Simulation summary

SevenNet-l3i5 (machine-learned potential) gives CaHF [F-43m] a mixing energy relative to CaF2 and CaH2 in the Fm-3m structure of 33.71 meV/atom.
LDA gives Ca4H3F5 [P-43m, no. 215] (remark: doubtful: it includes the strain energy of another functional's geometry) a mixing energy relative to CaF2 and CaH2 in the Fm-3m structure of 5.038 meV/atom.